First-principles data

Within r2SCAN+rVV10, the (100) face of In2TeSe4 (space group I4/m) (outermost layer Se, subsurface Se and In2Te, from the bulk band edges) is found to have an electron affinity χ of 4.69 eV.